First-principles data

Zn2TaN3 (Cmc21), W_Ta by r²SCAN with HSE06 band edges → N_unpaired (q = +1) 0.00, N_unpaired (q = 0) 1, N_unpaired (q = -1) 0.00
ThNI (thorium nitride iodide) (P4/nmm), Te_I, defect formation energy minimized over growth conditions by r²SCAN+rVV10 with HSE06 band edges → E_f(q = +2, EF = E_VBM) 0.47 eV, E_f(q = 0, EF = E_VBM) 1.06 eV, E_f(q = -1, EF = E_VBM) 2.16 eV